BiGaO6Se (P312, #149)
functional: MS2
remark: doubtful: it includes the strain energy of another functional's geometry
ΔEf: -1.14 eV per atom

AsCaPt2 (I-42d, #122), at the lattice parameters of BaPt2As
functional: LDA
calculated E_gap: 0.00 eV